DFT results

Crystal, Symmetry, Case, Functional, Remark, Result
ferroelectric LiNbO3, R3c, "Gd on Li's site, in the growth that favours it most, with chemical potentials relative to the elements of -4.79 eV for Gd and -1.75 eV for Li", r²SCAN with HSE06 band edges, the guest's 4f shell is frozen; not checked against measurements, formation energy in the +2 charge state with the Fermi level at the valence band maximum -6.47 eV; E_form (E_F at midgap) -1.44 eV
"interstitial Mo atom in amorphous hydrogenated silicon carbonitride, a-SiCN:H, containing 21 at.% H", -, "+3 charge state, Fermi level at the middle of the gap, averaged over supercells using the most stable site in each", HSE06 on r²SCAN geometries, not checked against measurements; the glass is a bond-switching model; the guest binds to a flaw of the glass in some cells; the glass settled further in some cells, solution energy relative to an isolated Mo atom -1.17 eV
tetragonal rutile tin(IV) oxide, -, "Sn-site Sc, spin-polarized, total moment 1 μB at charge state 0 and 0 μB at charge state -1", DFT-r2SCAN, depends on the cell's size; such energies were too low in their lab check, vertical photoluminescence energy for electron capture at charge 0 1.37 eV; optical ionization energy (vertical) for hole detrapping from charge 0 0.41 eV
an extra Rh atom in amorphous GeSe2, -, mean over cells' lowest sites, PBEsol on r²SCAN geometries, not checked against measurements; a learned potential made the glass; the guest binds to a flaw of the glass in some cells; an electronic state is unsure, (+/0) level relative to the valence band maximum 0.51 eV; (0/−) level relative to the valence band maximum 0.64 eV
amorphous Ga2O3, -, "O atom (bonded to 3 Ga; 3.63 Å from the defect) at an O vacancy (charge 0; the missing O was bonded to 3 Ga; nearest metals Ga at 1.7 Å, Ga at 1.7 Å, Ga at 2.1 Å, Ga at 3.1 Å and Ga at 3.2 Å)", HSE06 on r²SCAN geometries, such values missed their lab check; a learned potential made the glass, C_Q (e²qQ/h) of ¹⁷O 5.28 MHz
α-aluminium oxide, -, "Al-site Cd, charge +1, spin 1, about C3 symmetry, nucleus: O with 3 Al at 1.84 to 1.96 Å and 1 Cd at 2.04 Å, 2.8 Å from the atom with the most spin, mean of 3 alike", PBEsol on HSE06 geometries, -, ¹⁷O isotropic hyperfine coupling constant -8.27 MHz; ¹⁷O dipolar hyperfine coupling T (A∥ = a_iso + 2T) -16.9 MHz; ¹⁷O C_Q -4.25 MHz; Voronoi spin population of the atom 0.201 electrons
aluminium nitride, -, "Al vacancy next to a N vacancy, total magnetic moment 1 μB for q = +3 and 0 μB for q = +2, metastable configuration at q = +2", HISS, the spin is unsure; may be a broken-symmetry spin state; this method missed its lab check, (3+/2+) level relative to the valence band maximum 1.03 eV; (3+/2+) level's depth below the conduction band minimum 5.59 eV
anatase TiO2 with 1 Pb for Ti and 2 F for O in 16 formula units, -, "lowest arrangement found, stress-free, space group P-4m2, the ideal anatase cell's axes a ≤ b", PBEsol on r²SCAN+rVV10 geometries, this method missed its lab check, high-frequency dielectric constant along a 6.33; electronic dielectric constant ε_∞ along b 6.33; cc component of the high-frequency dielectric tensor ε_∞ 6.08